Computed values

| compound | space group | case | theory | remark | result |
|---|---|---|---|---|---|
| SrW3 | P-3m1 | - | r²SCAN | the magnetic order is undecided | total magnetic moment per atom 0.01 μ_B/atom |
| orthorhombic FeRhIn6 | Pmn21, #31 | - | GGA-PBEsol | - | E_form -0.15 eV per atom |
| rhombohedral Ta2VBi | R-3m, #166 | - | r²SCAN+rVV10 | - | average volume per atom 20.6 Å³ per atom |
| orthorhombic SnGeP4 | Pbam, #55 | - | r²SCAN | - | compression modulus 20 GPa |
| PdS2O7 | Cmcm | - | vdW-DF-cx | - | average volume per atom 14.0 Å³ per atom |
| rhombohedral GeSeS2 | R-3, #148 | (3-2-12) surface | r²SCAN | - | surface energy σ 0.28 J/m2 |
| vacancy-ordered double perovskite Cs2SnBr6 | Fm-3m | (111) surface | r²SCAN+rVV10 | - | surface energy σ 0.16 J/m2 |
| RbSr2AsI2 | C2/m | - | r²SCAN | - | computed direct band gap 2.17 eV |
| monoclinic HfGeF8 | C2/c, #15 | - | r²SCAN+rVV10 | - | average volume per atom 12.2 Å³ per atom |
| cubic MnRu | Pm-3m, #221 | (110) surface | r²SCAN | - | work function Φ 4.38 eV |
| monoclinic Re(NH3)2O(OH)2·2H2O | C2/m, #12 | - | r²SCAN+rVV10 | - | E_form -0.84 eV per atom |
| orthorhombic CrSI | Pmmn, #59 | - | r²SCAN+rVV10 | - | compression modulus 31 GPa |
| tetragonal GeAs2Se5 | P4/mmm, #123 | - | r²SCAN+rVV10 | - | crystallographic density Dx 5.95 g/cm3; E_hull (compound itself excluded from the hull) 290 meV atom⁻¹; atomization energy per atom 2.87 eV per atom; density of states at the Fermi level 0.49 per eV per atom |
| cubic Mn3Pd | Pm-3n, #223 | (211) surface | r²SCAN | - | surface energy σ 1.60 J/m2 |
| monoclinic Fe2P3O10Cl | C2, #5 | - | r²SCAN | - | crystallographic density Dx 2.60 g/cm3; E_hull (compound itself excluded from the hull) 29 meV atom⁻¹; atomization energy per atom 5.12 eV per atom |
| monoclinic Ti2ON2 | C2/m, #12 | - | r²SCANh | - | computed direct band gap 1.67 eV; crystallographic density Dx 4.29 g/cm3; E_hull (compound itself excluded from the hull) 69 meV atom⁻¹ |